1. monoclinic Al2 Ga1 In1 P4 [Cm, No. 8], (001) plane strained biaxially by -4.5%: DFT (LDA) hole effective mass (harmonic mean over directions) 0.272 m_0
2. trigonal Hf2 S1 Se3 [P-3m1, No. 164], P-3m1-ordered, unlike-pair fraction 25%: DFT-r2SCAN hole effective mass (harmonic mean over directions) 0.292 m_0
3. rhombohedral Al3 In1 P4 [R3m, No. 160], (10-10) plane strained biaxially by +1.5%: WC hole effective mass (harmonic mean over directions) 0.333 m_0, strain energy 4.680 meV per atom, mean in-plane stress (negative in compression) 2.243 GPa
4. trigonal Cd5 Hg1 S5 Se1 [P3m1, No. 156], at 0.5 GPa: DFT-r2SCAN hole effective mass (harmonic mean over directions) 0.351 m_0
5. monoclinic In2 Se1 Te1 [Cm, No. 8]: DFT-r2SCAN hole effective mass (harmonic mean over directions) 0.176 m_0
6. W2S3Te [Imm2], +2.4% biaxial strain in the (010) plane: PBE+D3(BJ) (remark: doubtful: the gap is so narrow that the bands may be inverted) hole effective mass (harmonic mean over directions) 0.752 m_0
7. trigonal Mg1 Pb3 Se2 Te2 [P3m1, No. 156]: GLLB-SC hole effective mass (harmonic mean over directions) 1.008 m_0
8. tetragonal Ge2 Hf1 O6 Zr1 [P4/mmm, No. 123]: DFT-PBEsol (remark: doubtful) hole effective mass (harmonic mean over directions) 1.587 m_0
9. orthorhombic Ge3 O8 Sn1 [Immm, No. 71], +2.4% strain along [010], no Poisson relaxation: PBE+D3 hole effective mass (harmonic mean over directions) 1.374 m_0
10. rhombohedral Ag2 Nb1 O6 Ta1 [R3, No. 146], +4.5% (0001) biaxial strain, out-of-plane dimension fixed: DFT-PBEsol (remark: doubtful) hole effective mass (harmonic mean over directions) 2.926 m_0
11. monoclinic Ba1 O4 Sn3 [Cm, No. 8]: rev-vdW-DF2 (remark: doubtful) hole effective mass (harmonic mean over directions) 1.273 m_0
12. rhombohedral Al1 In1 Sb2 [R3m, No. 160], under uniaxial strain of -1% in the [0001] direction: DFT-r2SCAN hole effective mass (harmonic mean over directions) 0.107 m_0